DFT results

| Crystal | Space group | Case | Method | Remark | Quadrupole coupling eQVzz/h of ⁹¹Zr [MHz] |
|---|---|---|---|---|---|
| baddeleyite (ZrO₂) | - | (Cl_O + Hf_Zr) complex, charge 0, spin 1/2, on the O site with 3 Zr at a mean 2.09 Å, about C1 symmetry, nucleus: Zr with 7 O at 2.06 to 2.29 Å, 5.58 Å from the atom with the most spin | PBEsol on HSE06 geometries | not checked against measurements | -25.5 |
| HfZrO₄ | Pc | (C_O + Ti_Hf) complex, polar orthorhombic phase, Hf and Zr in alternate (001) planes, charge -1, spin 1/2, on the O site with 2 Hf and 1 Zr at a mean 2.11 Å, about C1 symmetry, nucleus: Zr with 6 O at 2.03 to 2.32 Å and 1 C at 2.27 Å, 2.27 Å from the atom with the most spin | PBEsol on HSE06 geometries | not checked against measurements; this charge is never the stable one | 17.3 |